DFT results

Ag2InBS4 in I-4, (100) surface, 13.9 Å film; PBEsol; electron affinity (EA) 3.82 eV
MgGa2Te4 (magnesium gallium telluride) in #166, neutral antisite Mg on the Te sublattice (MgTe) (4-fold site), 28-atom supercell, referenced to the pure elements; HSE06+D3(BJ) (remark: doubtful: it includes the strain energy of another functional's geometry); E_f 2.58 eV
CaNi2P2O8 in #148, Na replacing Ca (NaCa), 1 in every 4 substituted; r2SCAN; lattice constant a 4.732 Å; c-axis length 21.62 Å; doped-site bond distance d_avg, averaged over the 12 nearest neighbours 2.876 Å; ΔV/V (per-atom volumes) 1.430 %
Cs2NaAsBr6 in #225, neutral H interstitial (H_i), supercell size: 30 atoms; BEEF-vdW; total spin moment m_s of the cell 1 Bohr magnetons; largest on-site spin moment 0.176 Bohr magnetons
CsSbF4 in C2, O substituting for F (1-fold site), 1 in 16; r2SCAN; calculated largest spacing between adjacent energy levels near the Fermi level 2.615 eV; calculated E_LUMO − E_HOMO 1.346 eV
intermetallic ScZrRuIn in #99; PBEsol+DMFT; calculated band gap 0.00 eV
Cd3ZnS3Se in #8, (0 1 0) slab, 8.1-Å-thick slab; r2SCAN+D3(BJ) (remark: doubtful: it includes the strain energy of another functional's geometry); E_surf 0.48 J/m²
OsO2Cl2, neutral antisite Cl on the Os sublattice (ClOs) in a sheet, supercell size: 20 atoms; r2SCAN+SOC (remark: doubtful); electronic density of states near the Fermi level (within about 0.4 eV) 0.447 states/eV per atom
GaAl3As2Sb2 in #156, (11-20) slab, 10.4-Å-thick slab; HSE06; electron affinity (EA) 3.74 eV
Ga3SiCN3 in #6, neutral antisite N on the Ga sublattice (NGa) (site 1 of 3), supercell size: 32 atoms; r2SCAN; total spin moment m_s of the cell 2 Bohr magnetons; largest on-site spin moment 0.696 Bohr magnetons
Cd2HgSSe2 in #156, (11-20) slab, 8.5-Å-thick slab; TASK; calculated band gap 2.07 eV
intermetallic Ni3Cu in #123, Ag replacing Cu (AgCu), 1 in every 8 substituted; r2SCAN; electronic density of states near the Fermi level (within about 0.4 eV) 0.998 states/eV per atom; degree of spin polarisation around E_F -68.96 %; total spin moment m_s of the cell 15.67 Bohr magnetons; largest on-site spin moment 0.805 Bohr magnetons